DFT results

crystal, symmetry, method, NN V–V separation [Å], nearest-neighbour V–Co distance [Å], nearest-neighbour Nb–V distance [Å]
orthorhombic NbVCo, "Imma, No. 74", r²SCAN, 2.41, 2.44, 2.82